[r²SCAN] InAuEu (Pnma, orthorhombic), neutral gold-site vacancy, Au-rich: defect formation energy (no ionic relaxation) = 1.95 eV, Δμ_tot = 0.2 μB
[r²SCAN+rVV10 with HSE06 band edges] Zn3Te2Se (Cc, monoclinic), antisite selenium on the tellurium sublattice, site 4a at 0.39 0.25 0.64, in the growth that favours it most: defect formation energy E^f for a mid-gap Fermi level = 0.04 eV
[HSE06] HfSiO4 (I4_1/amd, tetragonal), silicon-site boron next to an oxygen-site vacancy (remark: shallow levels aren't counted): highest thermodynamically stable charge state = 2 e
[r²SCAN+rVV10] TaO2I (Cmcm, orthorhombic): formation energy = -2.37 eV per atom